Computed values

According to PBEsol + Boltzmann transport with a constant mean free path, ScAuGe (P6$_{3}$mc) (structure optimized with r2SCAN) (remark: not checked against measurements) has a transverse orbital magnetoresistance Δρ/ρ (averaged over three axes, with field times mean free path at 100 T nm) of 1.3 %, a transverse orbital magnetoresistance Δρ/ρ (averaged over three axes, with field times mean free path at 1000 T nm) of 59 %, a longitudinal orbital magnetoresistance Δρ/ρ (averaged over three axes, with field times mean free path at 100 T nm) of 0.28 % and a longitudinal orbital magnetoresistance Δρ/ρ (averaged over three axes, with field times mean free path at 1000 T nm) of 8.0 %.